According to LDA on r2SCAN+rVV10 geometries, a free-standing (001) slab of polar orthorhombic (Pca21) ZrO<sub>2</sub> with 6 cation layers (polar axis c, with 1 × (O added as a peroxide) on each face per 27 Å² cell, faces named by its polarization as cut) (remark: not checked against measurements; the film left that phase as it relaxed, and what it became depends on the search; rough, as the bare film leaves this phase) has an energy change from the bare film (per O added as a peroxide, taking up O2, negative if favorable) of -0.340 eV.